Calculated properties

ordered Hf0.5Zr0.5SnO4 in #25 by GGA-PBEsol => electron effective mass 0.88 m₀
MgO6Sn5 in #8 by r2SCAN+rVV10 => electron effective mass 0.32 m₀
ordered HfNCl0.5Br0.5 in #160 by GGA-PBE => electron effective mass 0.96 m₀
MoO6Te in #123 by r2SCAN meta-GGA => electron effective mass 0.24 m₀